DFT results

We ran GGA-PBEsol on tetragonal (P42/nmc) Hf0.5Zr0.5O2 with uncompensated vacancies on 1.56% of the O sites (clamped to the polar phase's (111) plane at 0% biaxial strain, in its own lowest orientation, one quasi-random Hf16Zr16O63 cell) (remark: not checked against measurements) and found that its mean high-frequency relative permittivity is 5.60.

We ran RPBE on the migration of a substitutional Ni impurity atom into a neighboring V_Rh in metallic rhodium (space group Fm3̄m) (d = 2.69 Å, Δ(x, y, z) = (0, 0.5, 0.5) in fractional coordinates) (remark: not checked against measurements; not relaxed in its magnetic state) and found that its energy barrier Eb is 1.09 eV.

We ran r2SCAN-D4//ωB97X-D3(BJ) on the gas-phase dissociation BMe2(OCH2CF3) → BMe2 + OCH2CF3 (remark: not checked against measurements) and found that its dissociation energy at 0 K is 5.55 eV.

We ran PBE0-D3(BJ)//ωB97X-D3(BJ) on the gas-phase ion-pair formation e⁻ + ZnPh2 → ZnPh⁺ + Ph⁻ + e⁻ (remark: not checked against measurements) and found that its thermochemical threshold at 0 K is 9.60 eV.

We ran DD-PBE0 on HSE06 geometries on a substitutional Pt impurity at the Ga site in gallium(III) nitride (charge 0, spin 3/2, about C3v symmetry, nucleus: Pt with 4 N at 2.09 to 2.10 Å, part of the defect and with the most spin) (remark: transition-metal guests' couplings missed their lab check; much of the isotropic part may be the PAW potential's error; the orbital term is left out, and may be large) and found that its ¹⁹⁵Pt isotropic hyperfine constant is -929 MHz.

We ran PBEsol on rescaled r2SCAN geometries on titanium monosilicide (space group Pnma) (remark: not checked against measurements) and found that its ballistic conductance per cross-sectional area of the bulk crystal for [001] transport at 300 K is 0.245 ×10¹⁵ S/m².

When the reaction AlBr* + H* → Al* + HBr* on Al-terminated Al3Ta(110) is calculated with harmonic transition-state theory on RPBE//rev-vdW-DF2 (remark: the surface itself rearranges; only an estimate, as no saddle converged), the log10 of the forward rate constant in s⁻¹ at 200 °C, per site at unit coverages is 3.5, the log10 of the forward rate constant in s⁻¹ at 300 °C, per site at unit coverages is 5.5 and the log10 of the forward rate constant in s⁻¹ at 400 °C, per site at unit coverages is 6.8.

We ran B3LYP-D4/C-PCM with 12 explicit outer waters on [RuF₄(OH)(H₂O)]2- (solvent: water) (doublet state, octahedral geometry) and found that its average Ru–F bond length is 2.041 Å, its average Ru–O distance to the hydroxo ligands is 1.977 Å, its average Ru–Ow bond distance is 2.102 Å, its number of solute–outer water hydrogen bonds with the solute as donor is 3 and its number of hydrogen bonds accepted from outer-sphere water molecules is 11.

We ran HSE06 + Boltzmann transport with a constant mean free path on rock-salt YAs (space group Fm-3m) (r2SCAN structure) (remark: not checked against measurements) and found that its three-axis average of the transverse orbital MR at a field-mean free path product of 100 T nm is 3.0 %, its three-axis average of the transverse orbital MR at a field-mean free path product of 1000 T nm is 150 %, its three-axis-averaged longitudinal orbital magnetoresistance at Bλ = 100 T·nm is 0.23 % and its three-axis-averaged longitudinal orbital magnetoresistance at Bλ = 1000 T·nm is 1.9 %.

When an extra Ru atom in amorphous silicon oxycarbide with 9% C and no H (mean over cells' lowest sites) is calculated with r²SCAN (remark: not checked against measurements; the glass is a bond-switching model; inside a band), the charge-state transition level (2+/3+) referenced to the VBM is -0.36 eV.

We ran r²SCAN on a Si dangling bond (backed by three Si, a centre of the Pb family) near the interface of SiO2 on Si(110) (0.9 Å into the Si from interface 1, total charge 0, reaction: Si• + H2O → Si-OH + H) (remark: one path at one site in one model; the bonds that change differ from those named; the released atom ends up bonded, not free; not checked against measurements) and found that its Ea,rev is 0.97 eV.

We ran PBE0-D3(BJ) on r2SCAN+rVV10 geometries on one He atom in a-Si₄O₅N₂ (remark: not checked against measurements; a learned potential made the glass) and found that its median Ea for permeation (highest transition state on the easiest route through the glass vs. the free gas, n = 5 cells) is 0.38 eV and its median of ETS − E_min for diffusion over 5 cells (TS: highest point of the easiest path through the glass, min: lowest-energy site) is 0.43 eV.